DFT results

With r2SCAN+D4, we obtain for C18H8N4O2 (C2/m) (external pressure of 6 GPa) an orientationally averaged effective hole mass (harmonic average) of 1.537 m_0.
With MS0, we obtain for TiVNi2Si4 (I4/mmm) (remark: doubtful: it includes the strain energy of another functional's geometry) a relative energy vs. the P4/mmm ordering with 33% heteroatomic pairs of 21.90 meV per atom.
Calculations on TaCrW2C3 (R3m) (external pressure of 6 GPa) with PBEsol+DMFT yield a calculated band gap E_g of 0.00 eV.
With DFT-LDA, we obtain for Ta2CrGe3C6 (P3m1) a calculated band gap E_g of 0.00 eV.
With r2SCAN meta-GGA, we obtain for SrLa2TiO6 (R-3) (same cell size and shape as SrLa2SnO6) a B_0 of 78 GPa.
Calculations on PdAuAg2 (P-3m1) with DFT (PBEsol) (remark: doubtful: the cell is unstable against strain in DFT) yield a C11 of 91.32 GPa, a C12 of 123.4 GPa, a C13 of 83.48 GPa, a C33 of 200.0 GPa and a C44 of 42.09 GPa.
Calculations on CsCuIrCl6 (P312) with HSE06 hybrid DFT (remark: doubtful: it includes the strain energy of another functional's geometry) yield a formation energy from the elements of -0.94 eV/atom.
Calculations on YHf4Mn5 (P4/mmm) with r2SCAN meta-GGA yield a magnetization M of 0.79 μB/atom.
With SevenNet-0 (machine-learned potential), we obtain for K2ZrF4Br2 (I4/mmm) a G_H of 3.96 GPa, a Young's modulus (Voigt–Reuss–Hill average) of 10.91 GPa, a ν (Hill average) of 0.378, a polycrystalline longitudinal elastic wave velocity v_l of 2.636 km/s, a shear sound speed (polycrystalline) of 1.168 km/s and a Debye temperature Θ_D from the average sound velocity of 132.9 K.
With r2SCAN meta-GGA, we obtain for AgIn3P2Se2 (P-4m2) an orientationally averaged effective hole mass (harmonic average) of 0.169 m_0.
Calculations on Ag4CuIn3 (P3m1) (biaxially strained by +0.8% in the (11-20) plane) with r2SCAN meta-GGA yield a near-Fermi-level density of states (DOS, window half-width ≈ 0.2 eV) of 0.272 states/eV per atom, an E_strain of 0.833 meV per atom and a mean in-plane stress σ_∥ (positive = tensile) of 0.818 GPa.
Calculations on ZrCoGe2 (P4/nmm) with vdW-DF2 yield a near-Fermi-level density of states (DOS, window half-width ≈ 0.2 eV) of 0.613 states/eV per atom.